First-principles data

* single Rh adatom supported on a MoS$_2$ monolayer sheet: r²SCAN+rVV10 closest S separation at the energetically most favourable adsorption site 2.24 Å, height above the topmost atom of the clean surface at the most stable adsorption site 1.21 Å, Bader charge at the preferred adsorption site 0.28 e, adatom spin moment magnitude (Hirshfeld) at the preferred adsorption site 0.68 μB